formula	symmetry	system	method	remark	result
cubic Li9NS3	No. 221	neutral N antisite on the S site, periodic cell with 52 atoms	WC	-	total spin moment ms of the cell 1 μB; largest single-site spin moment (m_max) 0.212 μB
tetragonal Ba2IrO4	No. 139	Fe substitutional on Ir, substitution level 1/5	LDA	doubtful	total spin moment ms of the cell 5.419 μB
rhombohedral SrB2PtO6	No. 148	Co substitutional on B, substitution level 1/8	WC	-	total spin moment ms of the cell 4 μB; largest single-site spin moment (m_max) 2.774 μB
NaGaTe2	I-42d	I substituting for Te, 1 in 16	PBEsol	doubtful: the moment doesn't fit the electron count, so bands are partly filled on this k-mesh	total spin moment ms of the cell 0.749 μB; largest single-site spin moment (m_max) 0.095 μB
monoclinic Bi3SbSeTe5	No. 8	neutral Bi monovacancy (site 1 of 3), periodic cell with 30 atoms	rVV10	doubtful	total spin moment ms of the cell 0.979 μB; largest single-site spin moment (m_max) 0.140 μB
1T-TiTe2	P-3m1	V substituting for Ti, 1 in 9	HSE06+D3(BJ)	-	total spin moment ms of the cell 2.233 μB; largest single-site spin moment (m_max) 2.262 μB
hexagonal ordered In0.25Al0.75Te	No. 186	Si substitutional on Al (site 2 of 3), substitution level 1/18	LDA	doubtful	total spin moment ms of the cell 0.153 μB; largest single-site spin moment (m_max) 0.006 μB
trigonal SbS	No. 164	neutral Sb antisite on the S site (site 3 of 3), periodic cell with 36 atoms	LDA	doubtful: it relaxed to a cell whose proportions differ from the given one's by over 8%	total spin moment ms of the cell 0.019 μB; largest single-site spin moment (m_max) 0.003 μB
monoclinic vanadyl difluoride	No. 9	Cr substitutional on vanadium, substitution level 1/8	r2SCAN	-	total spin moment ms of the cell 9 μB; largest single-site spin moment (m_max) 2.394 μB
tetragonal BaCaCuBiO5	No. 99	neutral Ca monovacancy, periodic cell with 36 atoms	PBEsol	doubtful	total spin moment ms of the cell 0.000 μB; largest single-site spin moment (m_max) 0.000 μB
Sr4Hf3ZrO12	P-1	As substituting for O (site 6 of 6), 1 in 24	r²SCAN+D3(BJ)	-	total spin moment ms of the cell 1 μB; largest single-site spin moment (m_max) 0.440 μB
trigonal W2CrS4Se2	No. 156	neutral Se antisite on the W site (site 2 of 2), periodic cell with 36 atoms	rVV10	doubtful	total spin moment ms of the cell 0.000 μB; largest single-site spin moment (m_max) 0.647 μB
pyrite-type GeN2	Pa-3	Br substituting for Ge, 1 in 8	MS2	-	total spin moment ms of the cell 1 μB; largest single-site spin moment (m_max) 0.234 μB
orthorhombic ordered InP0.125As0.875	No. 38	Fe substitutional on In (site 3 of 5), substitution level 1/16	r²SCAN+rVV10	-	total spin moment ms of the cell 5 μB; largest single-site spin moment (m_max) 3.597 μB
rhombohedral In6WO12	No. 148	N substitutional on O (4-fold site), 4.17% N-doped	r2SCAN	-	total spin moment ms of the cell 1 μB; largest single-site spin moment (m_max) 0.590 μB
CuBS2	I-42d	Ti substituting for Cu, 1 in 10	vdW-DF-C09	-	total spin moment ms of the cell 2.926 μB; largest single-site spin moment (m_max) 1.775 μB
KB3H8	P21/m	Zn substituting for B (4-fold site), 8.33% Zn	r2SCAN	-	total spin moment ms of the cell 0.999 μB; largest single-site spin moment (m_max) 0.191 μB
trigonal ordered InSe0.5S0.5	No. 156	As substitutional on Se (site 2 of 3), substitution level 1/9	r²SCAN+rVV10	-	total spin moment ms of the cell 1 μB; largest single-site spin moment (m_max) 0.292 μB
tetragonal FeCoSn4	No. 97	neutral Sn monovacancy, periodic cell with 24 atoms	vdW-DF-cx	doubtful	total spin moment ms of the cell 9.935 μB
Hf2Sn2S7Se	Pm	Bi substituting for Sn (next to 4 S and 2 Se), 1 in 4	r²SCAN+rVV10	doubtful	total spin moment ms of the cell 0.109 μB; largest single-site spin moment (m_max) 0.017 μB
trigonal ordered HfS0.6Se1.4	No. 156	I substitutional on S (site 1 of 3), substitution level 1/9	BEEF-vdW	doubtful	total spin moment ms of the cell 0.471 μB; largest single-site spin moment (m_max) 0.090 μB
Cs3RbAg2Bi2	Pm	neutral Bi vacancy (site 2 of 2), 32-atom cell	PBEsol	doubtful: the moment doesn't fit the electron count, so bands are partly filled on this k-mesh	total spin moment ms of the cell 0.506 μB; largest single-site spin moment (m_max) 0.027 μB
orthorhombic SrCaMnSe3	No. 63	Fe substitutional on Mn, substitution level 1/6	TM	not the ground state; doubtful	total spin moment ms of the cell 21 μB; largest single-site spin moment (m_max) 4.179 μB
columbite titania	-	Co substitutional on Ti, 6.25% Co-doped	r²SCAN+rVV10	doubtful: the run may have ended in a false, metastable or unconverged electronic or spin state	total spin moment ms of the cell 5 μB; largest single-site spin moment (m_max) 3.152 μB
tetragonal magnesium boron nitride	No. 123	Li substitutional on Mg (4-fold site), substitution level 1/24	TASK	doubtful	total spin moment ms of the cell 0.133 μB; largest single-site spin moment (m_max) 0.025 μB
BaSO4	Pnma	neutral Ba vacancy, 48-atom cell	r2SCAN	-	total spin moment ms of the cell 2 μB; largest single-site spin moment (m_max) 0.173 μB
hexagonal InGaO3	No. 194	Pd substitutional on In, substitution level 1/8	LDA	-	total spin moment ms of the cell 0.959 μB; largest single-site spin moment (m_max) 0.523 μB
rock-salt quicklime	-	Si substitutional on O, substitution level 1/16	LDA	-	total spin moment ms of the cell 1.998 μB; largest single-site spin moment (m_max) 0.474 μB
tetragonal PdFeCl4	No. 82	neutral Pd monovacancy, periodic cell with 24 atoms	r2SCAN	-	total spin moment ms of the cell 18 μB; largest single-site spin moment (m_max) 3.755 μB
Cs3RbTe2	P-4m2	neutral Cs vacancy (site 1 of 3), 24-atom cell	r²SCAN+D4	-	total spin moment ms of the cell 1 μB; largest single-site spin moment (m_max) 0.136 μB
Ba2TlNbO6	C2/m	P substituting for O (4-fold site), 1 in 24	r2SCAN	-	total spin moment ms of the cell 1 μB; largest single-site spin moment (m_max) 0.476 μB
rhombohedral In3Ga4P4As3	No. 160	neutral In antisite on the As site (next to 1 Ga and 3 In), periodic cell with 42 atoms	r²SCAN+rVV10	doubtful: the moment doesn't fit the electron count, so bands are partly filled on this k-mesh	total spin moment ms of the cell 0.667 μB; largest single-site spin moment (m_max) 0.074 μB